Cd<sub>3</sub>Se<sub>5</sub>TeZn<sub>3</sub> (space group Cm, no. 8), neutral missing Se atom (site 5 of 5), supercell size: 36 atoms, reference: pure elements by PET-OMat-S (machine-learned potential) => defect formation energy 2.42 eV
In12GaSn3 (space group P4/mmm), neutral Ga interstitial, 32-atom cell, from the pure elements by DFT (PBEsol) => defect formation energy 0.43 eV
ordered Mg<sub>1.5</sub>Cd<sub>0.5</sub>SnO<sub>4</sub> (space group Imm2, no. 44), neutral Cd-on-Mg antisite (6-fold site), supercell size: 28 atoms, reference: pure elements by LAK (remark: doubtful: it includes the strain energy of another functional's geometry) => defect formation energy 4.02 eV
ordered ScTe<sub>0.5</sub>S<sub>0.5</sub> (space group P6<sub>3</sub>/mmc, no. 194), neutral missing S atom, supercell size: 32 atoms, reference: pure elements by hybrid DFT (HSE06) (remark: doubtful: it includes the strain energy of another functional's geometry) => defect formation energy 5.00 eV
Ba<sub>7</sub>BiO<sub>2</sub>Sb<sub>2</sub> (space group I4/mmm, no. 139), neutral H interstitial, supercell size: 24 atoms, reference: pure elements by r2SCAN+SOC (remark: doubtful: it includes the strain energy of another functional's geometry) => defect formation energy -0.58 eV
InGa6AlSb8 (space group P1), neutral Ga vacancy (site 5 of 6), 32-atom cell, from the pure elements by WC (remark: doubtful: it includes the strain energy of another functional's geometry) => defect formation energy 2.00 eV
HfSnTe4 (space group Cmc21), neutral Sn vacancy, 36-atom cell, from the pure elements by optB88-vdW (remark: doubtful: it includes the strain energy of another functional's geometry) => defect formation energy 1.36 eV
Ge5Si2C (space group Cmm2), neutral C vacancy, 32-atom cell, from the pure elements by PET-OMat-S (machine-learned potential) (remark: doubtful: a label or description may not fit the structure that was computed) => defect formation energy -0.56 eV